Calculated properties

| Formula | Symmetry | Functional | Density of states at the Fermi level [per eV per atom] |
|---|---|---|---|
| ScZrAuIn | P4mm, #99 | DFT-r2SCAN | 0.77 |
| AgAu5Zn8 | I-4 | DFT-r2SCAN | 0.28 |
| Y₄PtTe₂Se | P2/m, #10 | r²SCAN+rVV10 | 0.50 |
| LaPt₃P | I4mm, #107 | DFT-r2SCAN | 0.46 |
| Cs2AgCuBr4Cl2 | I4/mmm | r²SCAN+U+rVV10 | 0.090 |
| Co₂NiPtN | P4/mmm, #123 | DFT-r2SCAN | 0.83 |
| BaMg4Si3 | P4/mmm | DFT-r2SCAN | 0.11 |
| La8MgCu2 | C2/m | DFT-r2SCAN | 0.97 |
| Sc₂CuAl₃ | P6₃/mmc, #194 | DFT-r2SCAN | 0.64 |
| La₅Al₂Sn₂ | Cmce, #64 | DFT-r2SCAN | 0.67 |
| Co6Sn5B2 | P-62m | DFT-r2SCAN | 0.31 |
| TiRuAs | Ima2 | DFT-r2SCAN | 0.50 |